First-principles data

Crystal; Symmetry; Functional; Result
NbPdAu; Pnma; r2SCAN; "d_NN(Nb–Pd) 2.81 Å; d_NN(Pd–Au) 2.81 Å"
NiGa2Se4; P-3m1, trigonal; r²SCAN+rVV10; "d_NN(Ga–Se) 2.34 Å; d_NN(Ni–Se) 2.51 Å"